Computed values

RuSi [Pm-3m], under a constant hydrostatic pressure of 8 GPa, in tension along [100], other stresses relaxed, stress and strain counted from the hydrostatic state by RPBE (remark: past the first instability in r2SCAN) => true stress at 10% tensile strain 27.7 GPa, true stress at 12.5% tensile strain 26.9 GPa
A-type lanthanum oxide, Si–O complex (Si_{La}–Oᵢ), charge -1, at a 4-fold site of O, C1 but nearly Cs symmetry, local vibrational mode: the highest of 5, mainly a stretch of Si-O by PBEsol at r2SCAN's lattice (remark: its lab check passed, but had no case like this; the structure may be metastable in r2SCAN) => harm. freq. 870 cm⁻¹
thermal atomic layer deposition of Mo on the (321) face of molybdenum from allyldicarbonyl(cyclopentadienyl)molybdenum(II) and then O₃, doses: 10 Pa for 2 s then 100 Pa for 10 s, with 5 s purges by a mean-field microkinetic model on rev-vdW-DF2 (worse than guessing on published processes) (remark: this model missed its lab check; the growth of metal is probably false, as such processes give oxides; every site acts as a step edge in the model; the precursor already loosens a ligand as it lands; the model has no sink for the precursor's carbon, so any that stays limits growth; saturation is unsure, as dense layers rebuild the surface; by-products leave only because the model's crowding weakens their binding; self-limited growth) => net Mo loading per cycle at T = 300 °C 2.5 atoms/nm², net Mo loading per cycle at T = 400 °C 2.5 atoms/nm²
quartz (silica) [P3₂21], P–O complex (P_{Si}–Oᵢ), overall spin moment 0 μB when the defect charge is +1, 1 μB when it is 0, metastable arrangement when it is 0 by DD-r2SCAN (remark: a lower electronic state was found; such values missed their lab check) => vertical emission energy for radiative electron capture at charge state +1 0.56 eV, E_abs for hole photoemission to the valence band from q = +1 (vertical) 10.02 eV
SiH₃Cl adsorbed on Si-terminated Mo₃Si(110) precovered with 7.4 Br per nm², periodic surface cell of 1.35 square nanometres by RPBE//rev-vdW-DF2 (remark: the same calculation in rev-vdW-DF2 missed its lab check on clean surfaces; it binds differently on the clean surface) => weakening of adsorption relative to the clean surface (positive if weaker) 1.02 eV
ZnSe (F-43m) with Br on 6.25% of the Se sites (1.4×10²¹ cm⁻³), periodic array of neutral dopants, at the undoped r2SCAN lattice, no spin-orbit coupling by r2SCAN meta-GGA (remark: not checked against measurements) => electron Fermi energy (EF − Ec) from the unperturbed host band structure at the same carrier concentration 1.350 eV, Fermi-level DOS of the undoped crystal in the rigid-band approximation (RBA) at the same electron density n 6e+21 per eV per cm³
extra Be atom in organosilicate glass (SiCOH) whose bridges are one-quarter CH₂, +1 charge state, Fermi level at the middle of the gap, averaged over supercells using the most stable site in each by HSE06 on r2SCAN geometries (remark: not checked against measurements; the glass is a bond-switching model) => solution energy relative to a free Be atom -1.72 eV
wurtzite zinc oxide [P6₃mc], Cu–Si complex (Cu_{Zn}–Si_{Zn}), charge +2, spin 1/2, about C1 symmetry, nucleus: Cu with 3 O at 1.88 to 1.89 Å, part of the defect and with the most spin by PBEsol on HSE06 geometries (remark: not checked against measurements) => nuclear quadrupole coupling constant e²qQ/h of ⁶³Cu 40.8 MHz
H₃PO₄-aided aqueous reaction of water with the SiGe model cluster SiH₂(GeH₃)-OH that breaks the Si–O bond, 3 additional explicit water molecules, 1 M etchant, associative mechanism by ωB97M-V/C-PCM//B3LYP-D4 (remark: this method missed its lab check) => Gibbs free energy barrier at 25 °C (largest rise from the reactants or any preceding minimum) 70.5 kJ mol⁻¹, log10 of the Eyring rate constant per bond (s⁻¹) at 25 °C and 1 M etchant 0.4
Zn/Hf co-doped rocksalt Al₀.₇₅Sc₀.₂₅N with 2.08% Zn and 2.08% Hf on the cation sites, zero stress, one Al₃₄Sc₁₂HfZnN₄₈ special quasirandom structure (SQS) by r2SCAN+rVV10 => effective coordination number (ECN) of Al 5.9, average first-shell bond length of Al 2.061 Å, effective coordination number (ECN) of Sc 5.9, average first-shell bond length of Sc 2.156 Å, effective coordination number (ECN) of Zn 5.7, average first-shell bond length of Zn 2.153 Å
the reaction Ir(cod)(Cp)* → Ir(cyclo[CCHCHCHCH])(cod)* + H* on Ir(211), cod: 1,5-cyclooctadiene by optB88-vdW//rev-vdW-DF2 (remark: the same calculation in rev-vdW-DF2 missed its lab check; an adsorbate's ring lies on the surface, and has nearly left its metal; the barrier may be far too high, as the path may not begin at the reactant's lowest pose; DFT didn't follow the whole path) => reaction barrier measured from the adsorbed reactant 1.31 eV
HfO2 [Pca21], La on Hf's site next to Ta on Hf's site, charge +1, spin 1/2, about C1 symmetry, nucleus: O with 1 O at 2.07 Å, 2 Hf at 2.08 to 2.09 Å and 1 La at 2.31 Å, with the most spin by r2SCAN on HSE06 geometries (remark: a lower, rearranged state exists; the electron may be partly the host's own; in a test radical the isotropic part was over 25% off the all-electron value) => isotropic part of the ¹⁷O hyperfine tensor -81.9 MHz, anisotropic ¹⁷O hyperfine coupling constant b (A∥ = a + 2b) -80.1 MHz
zircon-type hafnium silicate, Si–Ti complex (Si_{Hf}–Ti_{Hf}), charge +1, spin 1/2, about C1 symmetry, nucleus: O with 1 Si at 1.56 Å and 1 Hf at 2.01 Å, 2.63 Å from the atom with the most spin by HSE06 hybrid DFT => isotropic part of the ¹⁷O hyperfine tensor -4.72 MHz, anisotropic ¹⁷O hyperfine coupling constant b (A∥ = a + 2b) -7.99 MHz, ¹⁷O CQ -3.55 MHz, electric field gradient asymmetry parameter 0.22, Voronoi atomic spin population ρ 0.044 electrons, integrated s spin density inside the atomic PAW sphere 0.001 electrons
cubic yttrium oxide [Ia-3], Ga diffusing interstitially, path: the lowest for long-range travel, charge +3 by HSE06 hybrid DFT (remark: not checked against measurements) => lowest principal component of the activation elastic dipole tensor, transition state minus the orientation average of the ground state (positive if the crystal expands) -11.8 eV, middle eigenvalue of ΔP = P_saddle − ⟨P_ground state⟩, with ⟨ ⟩ the average over orientations (positive for lattice expansion) -0.6 eV, maximum eigenvalue of the elastic dipole difference P_saddle − ⟨Pgs⟩, with ⟨ ⟩ the average over orientations (positive = expansive) 1.7 eV
baddeleyite (zirconia), C–Sr complex (C_{O}–Sr_{Zr}), q = +2, 3-fold coordinated O site, host O–Zr bond lengths 2.05–2.16 Å by r2SCAN meta-GGA => O Bader charge (one atom, 1.7 Å from the defect center) -1.32 e, O Bader charge (one atom, 2.3 Å from the defect center) -1.31 e, O Bader charge (one atom, 2.4 Å from the defect center) -1.35 e, O Bader charge (one atom, 2.7 Å from the defect center) -1.31 e, O Bader charge (one atom, 2.9 Å from the defect center) -1.36 e, O Bader charge (one atom, 3.0 Å from the defect center) -1.32 e
PtAl2 [Fm-3m], S migration by the interstitial mechanism, at rest S takes a site of Pt and pushes that atom out, at the highest saddle for diffusion in three dimensions, S next to 1 Pt and 6 Al, host Pt displaced off the lattice sites by r2SCAN meta-GGA => vibrational quantum of S for the lower of two modes orthogonal to the reaction coordinate (rigid host) 38 meV, higher vibrational energy ħω of S perpendicular to the migration path (host atoms fixed) 49 meV